Calculated properties

Task: estimate the DFT (r2SCAN) result for As4Hf2Pd4Ti [Pm, monoclinic].
Answer: mean net atomic charge of Hf from Bader analysis 1.73 e, mean net atomic charge of Ti from Bader analysis 1.51 e, mean net atomic charge of Pd from Bader analysis -0.45 e and mean net atomic charge of As from Bader analysis -0.79 e

Q: What does DFT (r2SCAN) give for Au9Mg2 [C2/m, monoclinic]?
A: The mean net atomic charge of Mg from Bader analysis is 1.66 e and the mean net atomic charge of Au from Bader analysis is -0.37 e.

Q: What does DFT (r2SCAN) give for EuAg2Si2 [I4/mmm]?
A: The unscreened Drude plasma energy is 3.79 eV, the minimum unscreened plasma energy over polarizations is 3.07 eV, the αs (opaque sample) is 47 %, the T_vis of a 10 nm film is 35 % and the interband ε2 averaged over 800–2500 nm is 31.

Q: What does DFT (r2SCAN) give for MoPd4 [I4/m, tetragonal]?
A: The Im ε_inter at ħω = 0.5 eV is 66, the Im ε_inter at ħω = 0.75 eV is 65, the Im ε_inter at ħω = 1 eV is 55, the Im ε_inter at ħω = 1.25 eV is 45, the Im ε_inter at ħω = 1.5 eV is 47 and the Im ε_inter at ħω = 2 eV is 61.

Q: What does DFT (r2SCAN) give for Ba3Cu3Si2 [R-3m, rhombohedral]?
A: The average atomic basin volume of barium from Bader analysis is 27.7 Å3, the average atomic basin volume of copper from Bader analysis is 19.4 Å3 and the average atomic basin volume of silicon from Bader analysis is 28.4 Å3.

Q: What does DFT (r2SCAN) give for Y3NiGa10 [Pmmm]?
A: The Im ε_inter at ħω = 3 eV is 20 and the Im ε_inter at ħω = 5 eV is 9.3.

Q: What does DFT (r2SCAN) give for Ir3Nb2Rh [Cmmm, orthorhombic]?
A: The Im ε_inter at ħω = 0.5 eV is 52, the Im ε_inter at ħω = 0.75 eV is 42, the Im ε_inter at ħω = 1 eV is 37, the Im ε_inter at ħω = 1.25 eV is 38, the Im ε_inter at ħω = 1.5 eV is 42 and the Im ε_inter at ħω = 2 eV is 41.

Task: estimate the r2SCAN+U result for GeKO5U [C2/c, monoclinic].
Answer: Ge quadrupolar coupling constant CQ (absolute value) 7.31 MHz and position of the highest-frequency peak in the germanium NQR spectrum 1.20 MHz

Task: estimate the DFT (r2SCAN) result for La2Mg3Ni2In [Cm].
Answer: 400–700 nm absorption cross section per volume of a sphere in water in the small-particle limit 16 μm²/μm³ and 700–1350 nm absorption cross section per volume of a sphere in water in the small-particle limit 5.2 μm²/μm³

Task: estimate the DFT (r2SCAN) result for Ag6Ga2Sn [C2/c, monoclinic].
Answer: formation energy 0.05 eV per atom

Q: What does DFT (r2SCAN) give for CoIr4 [I4/m]?
A: The magnitude of the Co spin magnetic moment with spin-orbit coupling is 1.94 μB.

Task: estimate the hybrid DFT (HSE06) result for silver antimony diselenide (AgSbSe2) [R-3m, rhombohedral].
Answer: calculated bandgap energy 0.25 eV
As measured, AgSbSe2 (Fm-3m) has a band gap of 0.58 eV (298 K).